DFT results

Formula & Space group & System & Method & Remark & Result \\
\hline
an adlayer of CH3 on Al/Cu-terminated θ-CuAl2(101) & - & 1.41 nm² cell & rev-vdW-DF2 & not checked against measurements; the surface itself rearranges; at best metastable in rev-vdW-DF2; may be far too high, as forms that rebuild the surface were set aside & integral adsorption energy per adsorbate at 10.7 nm⁻² (negative if bound) -1.67 eV \\
CCHCHC(C)C adsorbed on Ir(211) precovered with 3.7 O per nm² & - & 1.09 nm² cell & rev-vdW-DF2 & this method missed its lab check on clean surfaces & formation energy referenced to gas-phase CH$_4$ and H$_2$ 7.97 eV; adsorption energy penalty vs. the clean surface (positive = weaker binding) 1.54 eV \\
single Pd atom adsorbed at a close-packed step of Nb(110) & - & - & transition-state theory on PBEsol & the same calculation in r2SCAN+rVV10 missed its lab check on barriers & adatom jump rate per path on the terrace at 25 °C 29000 s⁻¹; adatom jump rate per path on the terrace at 100 °C 1e+06 s⁻¹; adatom jump rate per path on the terrace at 250 °C 6e+07 s⁻¹; adatom jump rate per path on the terrace at 400 °C 5.7e+08 s⁻¹ \\
bilayer of HfSSe (S-Hf-Se from the bottom) on HfSSe (Se-Hf-S from the bottom) midway between AcB CbA and AcB AcB stacking & - & stacking sequence read from the bottom up, capital letters denote anions & optB86b-vdW & not checked against measurements; sensitive to the choice of valence shells & total energy minus that of the AcB CbA stacking 0.44 meV per unit cell; spacing of the atomic planes bounding the van der Waals gap 3.109 Å \\
Al$_{0.67}$Sc$_{0.33}$N with dual cation substitution by Zn (4.17%) and Hf (4.17%) in the layered-hexagonal (h-BN-type) phase, layers held planar & - & cell and ions relaxed to zero stress, single Al$_{28}$Sc$_{16}$Hf$_2$Zn$_2$N$_{48}$ SQS cell & r2SCAN+rVV10 & - & average QTAIM atomic charge of Al 2.51 e; average QTAIM atomic charge of Sc 1.88 e; average QTAIM atomic charge of Hf 2.35 e; average QTAIM atomic charge of Zn 1.08 e; average QTAIM atomic charge of N -2.23 e \\
Ni_4/CH$_3$–Si(111) (one CH$_3$ on each top-layer Si atom) & - & lowest-energy structure found, unreacted with the surface & r2SCAN+rVV10 & this method missed its lab check; an atom lies within the surface; the lowest form lies wholly beneath the top layer; the flat form isn't level & −E$_{form}$ per atom of the adsorbed cluster, relative to isolated adatoms (positive = stable) 0.27 eV; E/atom above the bulk metal 0.53 eV; reaction energy for dissociation into adsorbed fragments of 2 and 2 atoms 1.04 eV \\
HfO$_2$ & - & Hf knock-on, baddeleyite, monoclinic angle β = 99°, a < b < c, 7 O nearest neighbours, 192-atom box at 0 K, PKA ~3° off the line of a bond, moving away from that neighbour, 16° off the direction to a bonded neighbour, 68° from c, path passing 0.6 Å from the O atom 2.1 Å in front, single trajectory with a 61.6 eV PKA & r2SCAN molecular dynamics & - & distance between the recoiling atom and its original site 1041.82 fs into the recoil 4.67 Å; distance between the recoiling atom and its original site 1563.05 fs into the recoil 4.57 Å \\
amorphous In-Ga-Zn oxide (In:Ga:Zn = 1:2:1) & - & Zn atom (bonded to 5 O at 1.93 to 2.18 Å), defect-free, quenched sample 8 & r2SCAN & such values missed their lab check; a learned potential made the glass & ⁶⁷Zn C_Q -17.4 MHz; EFG asymmetry parameter η 0.48 \\
MoH$_2$(O)$_2$···AlH$_2$Br product complex formed by gas-phase ligand exchange between MoH(O)$_2$Br and AlH$_3$ & - & spin multiplicity 1 & PBE0-D3(BJ)//ωB97X-D3(BJ) & not checked against measurements & enthalpy at 298 K with respect to the infinitely separated reactants -185.5 kJ mol⁻¹ \\
BN & F-43m & B on N's site, net spin 0 μB at charge +2 and 1 μB at charge +1 & DD-r2SCAN & a lower electronic state was found; the spin is unsure; such values missed their lab check & Franck–Condon relaxation energy in charge state +2 after a vertical transition from charge state +1 0.81 eV; S (q = +2, from the q = +1 geometry) 9.2; ħω_eff, charge state q = +2, along the +2/+1 configuration coordinate 79 meV; Franck–Condon relaxation energy in charge state +1 after a vertical transition from charge state +2 1.02 eV; S (q = +1, from the q = +2 geometry) 8.8; ħω_eff, charge state q = +1, along the +2/+1 configuration coordinate 110 meV \\
GaN & - & Mn$_{Ga}$ defect, charge +1, spin 3/2, about Cs symmetry, nucleus: Ga with 4 N at 1.93 to 2.00 Å, 3.21 Å from the atom with the most spin, mean of 2 alike & r2SCAN on HSE06 geometries & - & nuclear quadrupole coupling constant (NQCC) of gallium-69 15.1 MHz; site spin magnetisation (Voronoi-cell integration) 0.012 electrons \\
amorphous phase of In-Ga-Zn-O with 2:1:2 cation stoichiometry & - & Zn atom (bonded to 4 O; 2.49 Å from the defect) at interstitial H (charge +1; as a hydroxyl; nearest metals Zn at 2.5 Å, Ga at 2.5 Å, Zn at 2.5 Å, In at 2.7 Å and In at 2.7 Å) & LAK on r2SCAN geometries & such values missed their lab check; a learned potential made the glass; includes a lasting rearrangement of the glass & ⁶⁷Zn C_Q 24.2 MHz \\
ZnSe & - & As$_{Se}$ defect, net charge -1 per defect, number density 1 x 10^20/cm^3, scattering by free charge carriers excluded & PBEsol (partly with r2SCAN force constants) + T-matrix and Boltzmann transport & the same calculation in r2SCAN missed its lab check on dopants that give free carriers; the defect's scattering is probably a little low; the change in the bonds probably reaches beyond the atoms calculated & mean phonon relaxation rate due to defect scattering at 0.5 THz 0.0019 ns⁻¹; mean phonon relaxation rate due to defect scattering at 1 THz 0.081 ns⁻¹; mean phonon relaxation rate due to defect scattering at 1.5 THz 2.6 ns⁻¹; mean phonon relaxation rate due to defect scattering at 2 THz 20 ns⁻¹; mean phonon relaxation rate due to defect scattering at 3 THz 11 ns⁻¹ \\
ZnO & P6$_3$mc & substitutional Sn on the Zn site at a mixed-type threading dislocation with b = a + c, slip vector 1/3⟨11-23⟩, slip plane (1$\bar{1}$00), line sense [0001], minimum-energy core found, single defect in a cell 10.4 Å long along the line & HSE06 on r2SCAN geometries & not checked against measurements & most stable charge state at the dislocation core with the Fermi level at mid-gap 2 e; equilibrium charge state q in the bulk for E$_F$ = E$_{VBM}$ + E$_g$/2 2 e; charge transition level ε(+2/0) at the dislocation core, relative to the bulk VBM 2.31 eV; (+2/+1) transition level above the bulk valence band maximum for the defect in bulk material 2.29 eV \\
wurtzite AlN & P63mc & Zn on Al's site next to Zr on Al's site, charge 0, atom: Zr with 4 N at 2.01 to 2.05 Å, part of the defect & r2SCAN & - & ground-state Bader charge of Zr 2.27 e \\
single aluminum adatom on aluminum (111) with lead on a quarter of the top-layer lattice sites & - & - & transition-state theory on PBEsol & not checked against measurements; the adatom is metastable, as it's lower once it enters or rearranges the surface; the added element's arrangement is assumed; the prefactor is assumed, and may be tenfold off & k$_{ex}$ per path, adatom ↔ surface atom (T = 25 °C) 1200 s⁻¹; k$_{ex}$ per path, adatom ↔ surface atom (T = 100 °C) 130000 s⁻¹; k$_{ex}$ per path, adatom ↔ surface atom (T = 250 °C) 3.1e+07 s⁻¹; k$_{ex}$ per path, adatom ↔ surface atom (T = 400 °C) 7e+08 s⁻¹ \\
amorphous phase of In-Ga-Zn-O with 1:4:1 cation stoichiometry & - & O atom (neighbours Ga at 1.85 Å (which has 5 O), Ga at 2.00 Å (6 O), In at 2.13 Å (6 O); 2.84 Å from the defect) at interstitial H (charge -1; as H on metal; nearest metals Ga at 1.5 Å, Ga at 2.6 Å, Ga at 2.6 Å, In at 2.9 Å and Zn at 3.2 Å) & r2SCAN & not checked against measurements; a learned potential made the glass; usually not the lowest form at this charge; includes a lasting rearrangement of the glass; without the cell's charged background, about 0.2 eV higher per unit of positive charge; with the core hole its sign may differ & ΔE$_B$(O 1s, initial state) with respect to the pristine-film O average -0.32 eV; change in the atom's initial-state O 1s binding energy on introducing the defect -0.29 eV \\
TaSi$_2$ & P6$_2$22 & hydrogen trapped by the tantalum vacancy, hydrogen with 2 Si and 1 Ta in its coordination shell & r2SCAN & rough, from a coarse k-mesh & relaxation volume -2.4 Å³ \\
gas-phase reaction of Ni(PF$_3$)$_3$ with CH$_3$CH$_2$I giving the oxidative-addition product Ni(C$_2$H$_5$)I(PF$_3$)$_3$ & - & - & ωB97M-V//ωB97X-D3(BJ) & this method missed its lab check on transition metals' reaction enthalpies; the path may end in a higher isomer of the product & heat of reaction ΔH at 298 K -48.4 kJ mol⁻¹; reaction Gibbs energy Δ$_r$G at 100 °C and 1 bar 25.7 kJ mol⁻¹; reaction Gibbs energy Δ$_r$G at 200 °C and 1 bar 45.8 kJ mol⁻¹; reaction Gibbs energy Δ$_r$G at 300 °C and 1 bar 65.6 kJ mol⁻¹; reaction Gibbs energy Δ$_r$G at 400 °C and 1 bar 85.3 kJ mol⁻¹ \\
substitutional zirconium on an tungsten site in a-W$_{64}$B$_{20}$N$_{16}$ & - & averaged over sites & PBEsol on r2SCAN geometries & not checked against measurements; a learned potential made the glass; other atoms move most in some hops; some hops end in hardly any well; sites were chosen for an easy hop of the host's atom & barrier to jump into a neighbouring W vacancy 0.52 eV \\
molybdenite (MoS$_2$) & P6$_3$/mmc & N$_{S}$–V$_{S}$, 2H polytype, at the measured lattice, charge 0, Cs but nearly C3v symmetry, local vibrational mode: the highest of 3 & PBEsol & - & harmonic frequency ω 681 cm-1 \\
low-density non-crystalline InGaZnO$_4$ (mass density 4.75 g/cm³) & - & In atom (neighbours O at 2.07, 2.11 and 2.12 Å; nearest metal Ga at 2.96 Å; 1.72 Å from the defect) with the most spin in its sphere at an O vacancy with one H 4.1 Å away (charge 0; as H on metal; the missing O was bonded to 1 In and 2 Ga; the metals nearest to the vacant site are In at 1.7 Å, Ga at 2.3 Å, Zn at 2.3 Å, Zn at 3.8 Å and Ga at 3.8 Å) & HSE06 on r2SCAN geometries & a learned potential made the glass; this form is never the stable one in HSE06 & s-projected atomic spin population (PAW sphere) 0.197 electrons; on-site p spin magnetisation within the PAW radius 0.095 electrons; l = 2 spin population in the atom's PAW augmentation sphere 0.003 electrons \\
TiSi$_2$ & Cmcm & vacancy-mediated Sn diffusion, substituting for Si, with an Si vacancy partner, cell setting a < c < b & r2SCAN & not checked against measurements; activation energies built on it missed their lab check & energy barrier for migration parallel to [100] 0.88 eV; upper bound on the migration barrier within the (010) plane 0.89 eV; upper limit on the migration energy for diffusion in all three dimensions 2.38 eV; highest transition-state energy among the impurity hops, referenced to the ground-state impurity–vacancy complex 0.39 eV \\
α-Al2O3 & R-3c & N on O's site next to interstitial Cu, charge 0, C1 symmetry & PBEsol at r2SCAN's lattice & - & interatomic distance d_N–Al from the defect N, averaged over 2 adjacent Al atoms 1.869 Å \\
Pca2₁ ZrO$_2$ with 12.5% Ce on the cation sites & - & epitaxially strained to the (111) plane of the polar phase at +2% biaxial strain, in its own lowest-energy orientation, single Zr$_{28}$Ce$_4$O$_{64}$ SQS & r2SCAN & not checked against measurements & calculated E$_{gap}$ (counting any defect levels) 2.20 eV \\
a-In-Zn-O (cation ratio In:Zn = 1:5) & - & O atom (bonded to 4 Zn; 3.12 Å from the defect) at interstitial H (charge +1; as a hydroxyl; nearest metals Zn at 2.3 Å, Zn at 2.4 Å, Zn at 2.6 Å, Zn at 2.7 Å and Zn at 2.8 Å) & LAK on r2SCAN geometries & such values missed their lab check; a learned potential made the glass; includes a lasting rearrangement of the glass & ¹⁷O quadrupolar coupling constant C_Q 2.39 MHz \\
a-In-Zn-O (cation ratio In:Zn = 1:3) & - & O atom (bonded to 2 In and 2 Zn; 3.19 Å from the defect) at two interstitial H from a split H2 (charge 0; as one H on metal and a hydroxyl; the metals nearest to either H are Zn at 1.6 Å, Zn at 2.3 Å, Zn at 2.4 Å, Zn at 2.4 Å and Zn at 2.6 Å) & HSE06 on r2SCAN geometries & such values missed their lab check; a learned potential made the glass & ¹⁷O quadrupolar coupling constant C_Q 1.46 MHz \\
the product complex of the gas-phase ligand exchange GeH4 + AlI3 → GeH3I + AlHI2 & - & singlet & ωB97X-D3(BJ) & - & interatomic distance R(Ge-H) for the bond cleaved during the reaction 3.19 Å; Mayer bond order of the Ge–H bond broken in the reaction 0.00; interatomic distance R(Al-I) for the bond cleaved during the reaction 2.75 Å; Mayer bond order of the Al–I bond broken in the reaction 0.48; Ge–I separation for the bond created by the reaction 2.53 Å; Mayer bond order for the germanium–iodine bond established in the course of the reaction 0.91 \\
O-transfer step from adsorbed CCCHO to the Rh(100) surface, CCCHO* → CHCC* + O* & - & - & non-spin-polarized r2SCAN+rVV10//rev-vdW-DF2 & the same calculation in rev-vdW-DF2 missed its lab check; these minima needn't be the lowest & forward reaction barrier relative to the local minimum directly before the TS 1.377 eV; E$_{TS}$ − E(local minimum just after the TS) 0.881 eV \\
perovskite BaTiO$_3$/CaTiO$_3$ (111) superlattice & - & (2,2) stacking, σ = 0, R3, pseudocubic setting, a ≤ b ≤ c & r2SCAN+rVV10 & not checked against measurements; the cell is polar, so this may be a frozen ferroelectric's response & P$_{ion}$ (formal charges) 25.1 μC cm⁻² \\
α-cristobalite SiO2(101) with 4.9 single silanols per nm² & - & reaction O-B(NMe2)2* + H2O → O-B(NMe2)(OH)* + HNMe2 (co-reactant's ligand exchange; following O-H* + B(NMe2)3 → O-B(NMe2)2* + HNMe2; the grafted B is bonded to one O of the surface), 1.63 nm² cell & transition-state theory on HSE06-D3(BJ)//r2SCAN+rVV10 with a ωB97M-V cluster correction & r2SCAN+rVV10 missed its lab check on barriers; a lower path may exist & log10 of the reaction rate per free site (s⁻¹) from the gas phase at 1 Torr and 100 °C -2.1; log10 of the reaction rate per free site (s⁻¹) from the gas phase at 1 Torr and 200 °C -1.3; log10 of the reaction rate per free site (s⁻¹) from the gas phase at 1 Torr and 300 °C -0.8; log10 of the reaction rate per free site (s⁻¹) from the gas phase at 1 Torr and 400 °C -0.4; log10 k for the surface reaction of the adsorbed reactant (k in s⁻¹, 100 °C) -0.2; log10 k for the surface reaction of the adsorbed reactant (k in s⁻¹, 200 °C) 2.4 \\
a free-standing (10-10) film of 6 cation layers cut from wurtzite (P63mc) AlN & - & 3×2 cell, bare, doped with 1 Lu for Al per 92 Å² cell, dopants in the outermost cation layer & one-shot HSE06 on r2SCAN+rVV10 orbitals and geometries & not checked against measurements & solution energy (taking up rock-salt LuN and giving off wurtzite AlN) 0.052 eV per Lu \\